formula  symmetry  method  remark  average high-frequency dielectric constant  polarization-averaged long-wavelength refractive index
NaLi2F3  Immm  GGA-PBEsol  -  2.003  1.415
CdInGaTe4  I-4  GGA-PBEsol  doubtful  10.89  3.300